* lanthanum magnesium silicide La2MgSi2 in P4/mbm: r2SCAN colour CIELAB (L*) 77, colour CIELAB (a*) 0.00, colour CIELAB (b*) 1, colour CIELAB (C*) 1
* Cr2TcAsO6 in P1: r2SCAN+U electrons per atom (filled shells, Cr 3d) 4.2, band centre from the valence band top (filled shells, Cr 3d) -2.94 eV, electrons per atom (filled shells, Tc 4d) 4.9, band centre from the valence band top (filled shells, Tc 4d) -3.93 eV, electrons per atom (filled shells, As 4s) 1.5, band centre from the valence band top (filled shells, As 4s) -8.65 eV
* BaCo3(CO3)4 in R3: r2SCAN+U mean Bader charge (Ba) 1.66 e, mean Bader charge (Co) 1.51 e, mean Bader charge (C) 2.36 e, mean Bader charge (O) -1.30 e
* cesium lanthanum plutonium oxide Cs4La3PuO8 in R-3m: r2SCAN sizes of spin moments (with spin-orbit coupling, Pu) 4.20 μB, net spin moment (with spin-orbit coupling) 4.83 μB per formula unit
* strontium iron iridium oxide Sr4Fe3IrO12 in P4/m: r2SCAN+U shifted to the HSE06 gap refractive index at long wavelengths 2.77, electronic permittivity 7.65, refractive index at 589 nm 2.91, birefringence at long wavelengths 0.258, birefringence at 589 nm 0.445, onset of direct absorption at 1 per μm 1.59 eV
* iron zirconium bromide FeZrBr6 in C2/c: r2SCAN+U+rVV10 mean electron effective mass 5.60 electron masses
* ZrPt9Al2 in P4/mmm: r2SCAN field gradient Vzz (Zr) 0.20 ×10²¹ V/m², field gradient's asymmetry (Zr) 0.00, quadrupole coupling size (Zr) 0.852 MHz, highest NQR line (Zr) 0.256 MHz, field gradient Vzz (Al) -0.04 ×10²¹ V/m², field gradient's asymmetry (Al) 0.00
* intermetallic Ca6RhGa2 in P-62m: r2SCAN nearest neighbours (Ca–Rh) 2.90 Å, nearest neighbours (Ca–Ga) 3.25 Å
* intermetallic BaCu5In in I-4m2: r2SCAN electrons per atom (filled shells, Ba 5p) 6.0, band centre from the Fermi level (filled shells, Ba 5p) -13.20 eV, electrons per atom (filled shells, Cu 3d) 9.8, band centre from the Fermi level (filled shells, Cu 3d) -2.86 eV, electrons per atom (filled shells, In 5s) 1.4, band centre from the Fermi level (filled shells, In 5s) -6.04 eV
* gold indium oxide AuIn3O6 in P-1: r2SCAN mean Bader basin volume (Au) 16.3 Å³, mean Bader basin volume (In) 11.7 Å³, mean Bader basin volume (O) 12.0 Å³
* Ag2GeSiS4 in Pmn21: r2SCAN energy above hull 40 meV/atom, cohesive energy 3.66 eV/atom, density 4.24 g/cm³
* U2(C2O4)F6·2H2O in C2/c: r2SCAN+U sizes of spin moments (with spin-orbit coupling, U) 1.61 μB